DFT results

- W₅Ga₂C₄ (P6̄m2): DFT (r2SCAN) cohesive energy of the solid 6.99 eV per atom, electronic DOS g(EF) 0.238 per eV per atom